Task: estimate the r²SCAN+rVV10 result for a-S₃₂Te₂₉Ge₂₄As₁₅ (remark: a learned potential made the glass; its conductivities tend to be high).
Answer: k_min(300 K) in the Cahill-Pohl model 0.30 W/mK, Cahill minimum lattice thermal conductivity κ_min at high temperature 0.31 W/mK, v_L 2.53 km s⁻¹ and transverse sound speed c_T 1.39 km s⁻¹

Task: estimate the r²SCAN+rVV10 result for a-Se₆₅Ge₃₅ (remark: a learned potential made the glass; this method failed its lab check; its conductivities tend to be low).
Answer: Allen–Feldman thermal conductivity κ_AF at T = 100 K 0.137 W/mK, Allen–Feldman thermal conductivity κ_AF at T = 150 K 0.148 W/mK, Allen–Feldman thermal conductivity κ_AF at T = 200 K 0.153 W/mK, Allen–Feldman thermal conductivity κ_AF at T = 250 K 0.156 W/mK, Allen–Feldman thermal conductivity κ_AF at T = 400 K 0.159 W/mK and Allen–Feldman thermal conductivity κ_AF at T = 500 K 0.160 W/mK

Task: estimate the r²SCAN+rVV10 result for amorphous Al60Ca40 oxide (remark: a learned potential made the glass).
Answer: mass density ρ_m 2.917 g/cm3, E 91.669 GPa, avg. CN of cations 4.873, bond length averaged over all bonds 2.075 Å and ΔE_form -3.269 eV atom⁻¹

Q: What does r²SCAN+rVV10 give for a-Te₄₂Ge₂₄Se₂₄As₁₀ (remark: a learned potential made the glass; its conductivities tend to be high)?
A: The k_min(300 K) in the Cahill-Pohl model is 0.25 W/mK, the Cahill minimum lattice thermal conductivity κ_min at high temperature is 0.25 W/mK, the v_L is 2.21 km s⁻¹ and the transverse sound speed c_T is 1.20 km s⁻¹.

Task: estimate the r²SCAN+rVV10 result for a-Al₀.₅₃Hf₀.₄₇O₀.₈₃N₀.₆ (remark: a learned potential made the glass; this method failed its lab check; its conductivities tend to be low).
Answer: Allen–Feldman thermal conductivity κ_AF at T = 100 K 0.356 W/mK, Allen–Feldman thermal conductivity κ_AF at T = 150 K 0.521 W/mK, Allen–Feldman thermal conductivity κ_AF at T = 200 K 0.657 W/mK, Allen–Feldman thermal conductivity κ_AF at T = 250 K 0.761 W/mK, Allen–Feldman thermal conductivity κ_AF at T = 400 K 0.942 W/mK and Allen–Feldman thermal conductivity κ_AF at T = 500 K 1.00 W/mK

Q: What does r²SCAN with HSE06's shift give for a-Ta₂O₅-Bi₂O₃-TiO₂ (31.8 mol% Bi₂O₃ and 18.2 mol% TiO₂, balance Ta₂O₅) (remark: a learned potential made the glass)?
A: The calculated Tauc bandgap E_g is 4.144 eV and the refractive index at a wavelength of 633 nm is 2.226.

Task: estimate the r²SCAN+rVV10 result for a-TiO₂-Ta₂O₅-TeO₂ (25.8 mol% TiO₂ and 12.4 mol% Ta₂O₅, balance TeO₂) (remark: a learned potential made the glass).
Answer: dens. 5.65 g/cm3

Q: What does r²SCAN+rVV10 give for a-Bi₂O₃-WO₃-Nb₂O₅-Ta₂O₅ (30.5 mol% WO₃, 10.2 mol% Nb₂O₅ and 10.2 mol% Ta₂O₅, balance Bi₂O₃) (remark: a learned potential made the glass)?
A: The mass density ρ_m is 7.515 g/cm3, the E is 54.958 GPa, the avg. CN of cations is 5.608, the bond length averaged over all bonds is 2.156 Å and the ΔE_form is -2.040 eV atom⁻¹.